Simulation summary

gas-phase reaction AlH2(OMe) → AlH(OMe) + H | PBE0-D3(BJ) (remark: not checked against measurements) | BDE at 298 K 332.5 kJ/mol | reaction entropy at 298 K and 1 bar 117 J/(mol K)
gas-phase reaction GaFCl2 → GaCl2 + F | r2SCAN-D4//PBE0-D3(BJ) (remark: not checked against measurements) | BDE at 298 K 497.5 kJ/mol
gas-phase reaction PH2Et → PH2 + Et | r2SCAN-D4//PBE0-D3(BJ) | BDE at 298 K 264.0 kJ/mol
the gas-phase reaction Se(CF3)Cl → SeCl + CF3 | ωB97M-V//PBE0-D3(BJ) | BDE at 298 K 247.7 kJ/mol | Gibbs free energy change of the reaction at 298 K and 1 bar 200 kJ/mol | Gibbs free energy change of the reaction at 500 K and 1 bar 166 kJ/mol | Gibbs free energy change of the reaction at 700 K and 1 bar 134 kJ/mol
gas-phase reaction HfCl3(OAc) → HfCl3 + OAc | r2SCAN-D4//PBE0-D3(BJ) (remark: not checked against measurements) | BDE at 298 K 510.6 kJ/mol
gas-phase reaction InMe2Br → InMe2 + Br | ωB97M-V//PBE0-D3(BJ) (remark: not checked against measurements) | BDE at 298 K 363.8 kJ/mol | Gibbs free energy change of the reaction at 298 K and 1 bar 324 kJ/mol | Gibbs free energy change of the reaction at 500 K and 1 bar 295 kJ/mol | Gibbs free energy change of the reaction at 700 K and 1 bar 267 kJ/mol
gas-phase reaction InMe2(iBu) → InMe2 + iBu | CCSD(T)//PBE0-D3(BJ) (remark: not checked against measurements) | BDE at 298 K 256.7 kJ/mol
gas-phase reaction Pt(MeCp)2 → Pt(MeCp) + MeCp | ωB97M-V//PBE0-D3(BJ) (remark: not checked against measurements) | BDE at 298 K 328.6 kJ/mol | Gibbs free energy change of the reaction at 298 K and 1 bar 263 kJ/mol | Gibbs free energy change of the reaction at 500 K and 1 bar 217 kJ/mol | Gibbs free energy change of the reaction at 700 K and 1 bar 171 kJ/mol
gas-phase reaction SiMe(OH)3 → SiMe(OH)2 + OH | ωB97M(2)//PBE0-D3(BJ) (remark: not checked against measurements) | BDE at 298 K 569.8 kJ/mol
gas-phase reaction ZrBr(NMe2)3 → Zr(NMe2)3 + Br | ωB97M(2)//PBE0-D3(BJ) (remark: not checked against measurements) | BDE at 298 K 467.9 kJ/mol
gas-phase reaction InCl2(OPh) → InCl2 + OPh | ωB97M(2)//PBE0-D3(BJ) (remark: not checked against measurements) | BDE at 298 K 226.9 kJ/mol
the gas-phase reaction BF3(CO) → BF3 + CO | r2SCAN-D4//PBE0-D3(BJ) (remark: this method missed its lab check; a ligand is only loosely held) | BDE at 298 K 8.1 kJ/mol
gas-phase reaction SiH3(SMe) → SiH3 + SMe | ωB97M-V//PBE0-D3(BJ) (remark: not checked against measurements) | BDE at 298 K 353.1 kJ/mol | Gibbs free energy change of the reaction at 298 K and 1 bar 308 kJ/mol | Gibbs free energy change of the reaction at 500 K and 1 bar 277 kJ/mol | Gibbs free energy change of the reaction at 700 K and 1 bar 246 kJ/mol
the gas-phase reaction SnH3F → SnH2F + H | ωB97M-V//PBE0-D3(BJ) | BDE at 298 K 313.5 kJ/mol | Gibbs free energy change of the reaction at 298 K and 1 bar 276 kJ/mol | Gibbs free energy change of the reaction at 500 K and 1 bar 250 kJ/mol | Gibbs free energy change of the reaction at 700 K and 1 bar 224 kJ/mol
gas-phase reaction SeH(OiPr) → SeH + OiPr | ωB97M(2)//PBE0-D3(BJ) (remark: not checked against measurements) | BDE at 298 K 226.9 kJ/mol
the gas-phase reaction PMe2(iBu) → PMe2 + iBu | PBE0-D3(BJ) | BDE at 298 K 289.0 kJ/mol | reaction entropy at 298 K and 1 bar 193 J/(mol K)